Calculated properties

- Ba(PF6)2 (P1): r²SCAN+rVV10 compression modulus 20 GPa
- NbRh$_3$Zn$_2$ (P4/mmm, #123): r²SCAN principal EFG component V$_{zz}$ at the Nb site 4.61 ×10²¹ V/m², EFG asymmetry (Nb) 0.00, magnitude of the Nb quadrupole coupling constant 35.7 MHz, maximum niobium nuclear quadrupole resonance (NQR) frequency 5.95 MHz, principal EFG component V$_{zz}$ at the Zn site -0.45 ×10²¹ V/m², EFG asymmetry (Zn) 0.00
- Rb$_2$CeNp$_2$S$_6$ (C2/m, #12): r²SCAN+rVV10 formation energy from the elements -1.97 eV per atom
- YPd5Si2 (Immm): r²SCAN average volume per atom 16.3 Å3/atom
- Ti$_2$PdZn$_5$ (I4/mmm, #139): r²SCAN ħω_p 4.77 eV, square root of the mean-square Fermi velocity 6.02 ×10⁵ m/s, product of resistivity and mean free path 13.9 ×10⁻¹⁶ Ω m², minimum plasma frequency 3.13 eV, max. plasma freq. 5.41 eV, resistivity scaling figure of merit ρλ for the best axis 10.8 ×10⁻¹⁶ Ω m²
- Li$_2$(OH)At (Pnma, #62): r²SCAN c-axis hole effective mass 2.2 mₑ, m$_h$* along a 2.8 mₑ, b-axis hole mass m$_h$,b 3.1 mₑ
- Ca2Co3O8 (P63mc): r²SCAN+U 300 K effective density of valence-band states N$_V$ 5.1e+20 per cm³, spacing between the uppermost valence band and the next one of like spin 0.00 eV, energy distance to the opposite-spin VBM 0.33 eV
- monoclinic CdCl8In2U (#10): r²SCAN+U U spin moment magnitude (with SOC) 1.75 μB, net spin moment μ$_S$ from a spin-orbit calculation 1.89 μB per formula unit
- Mg$_8$Bi (I4/mmm, #139): r²SCAN density of states at the Fermi level with spin-orbit coupling 0.39 per eV per atom
- Sr$_2$CeTi$_2$O$_7$ (I4/mmm, #139): r²SCAN+U number of electrons in occupied 2p states per O atom 5.1, occupied O 2p band center relative to the Fermi level -5.48 eV
- LiPN$_2$ (P4$_3$2$_1$2, #96): r²SCAN energy above the convex hull 19 meV atom⁻¹, cohesive energy per atom 4.58 eV per atom, density 2.92 g/cm3
- MgCrO$_4$ (C2/m, #12): r²SCAN C11 163 GPa, C12 78.6 GPa, C13 52.5 GPa, C22 148 GPa, C23 47.5 GPa, C33 196 GPa
- SrCrF$_6$ (R-3, #148): r²SCAN+U band-gap shift per unit pressure -47.1 meV/GPa, theoretical band gap volume deformation potential 0.59 eV, theoretical direct-gap volume deformation potential a$_V$ 0.31 eV, volume scaling exponent of the magnetic moment 0.01, bulk modulus of elasticity 12.6 GPa
- Rb3CeTb3Se8 (R-3m): r²SCAN+rVV10 shifted to the HSE06 gap (remark: 4f levels left out) theoretical onset–gap separation (E$_{onset}$ − E$_{gap}$) 0.39 eV, direct absorption onset at α = 10 μm⁻¹ 2.58 eV, linear absorption coefficient (direct transitions, 589 nm) 0.14 per μm, maximum theoretical PV efficiency for a 0.5-micrometer-thick absorber (direct absorption only) 14.5 %
- Y$_2$Pt$_4$CuP$_3$ (P-4m2, #115): r²SCAN ε$_1$ at 633 nm 4.1, ε″(633 nm) 14
- Cs$_2$IrBr$_4$Cl$_2$ (I4/mmm, #139): HSE06 theoretical smallest direct band-gap energy E$_g$,dir 1.12 eV
- Y$_2$Ir$_2$Ge (C2/c, #15): r²SCAN ε$_1$ at 633 nm 1.4, ε″(633 nm) 15
- CoNiRhPt (I-4m2, #119): r²SCAN magnetization M 1.12 μB per atom
- Ti2IrGa (F-43m): r²SCAN imaginary dielectric function ε$_2$ (interband only) at 3 eV 21, imaginary dielectric function ε$_2$ (interband only) at 5 eV 13
- C$_4$H$_{18}$Cl$_6$Hg$_3$N$_2$O$_2$S$_2$ (P-1, #2): r²SCAN+rVV10 shortest H–O distance 0.98 Å, shortest N–H distance 1.03 Å, shortest H–C distance 1.09 Å, shortest C–S distance 1.83 Å, shortest H–Cl distance 2.18 Å, shortest Hg–Cl distance 2.41 Å
- Ba$_2$BiAlSe$_5$ (Cmc2$_1$, #36): r²SCAN+rVV10 density of states effective mass for electrons 1.2 mₑ, effective density of states for electrons at room temperature 3.4e+19 per cm³, E$_{CB2}$ − E$_{CB1}$ 0.00 eV, effective mass of holes 1.2 mₑ, hole DOS effective mass 1.9 mₑ, 300 K effective density of valence-band states N$_V$ 6.5e+19 per cm³
- Pd8Pt2Te (C2/m): r²SCAN bandwidth of hyperbolic dispersion 0.00 eV, absorptive part ε$_2$ of the interband dielectric function averaged from 800 to 2500 nm 67
- Mg3Pd12Te (P4/mmm): r²SCAN theoretical E$_g$^SOC 0.00 eV
- monoclinic Sc$_2$O$_3$: r²SCAN with spin–orbit coupling spin splitting ΔE$_{VB}$ 0.00 meV, spin-splitting parameter α of the valence band 0.00 eV Å, conduction-band spin splitting 0.00 meV, spin-splitting coefficient α for conduction electrons 0.00 eV Å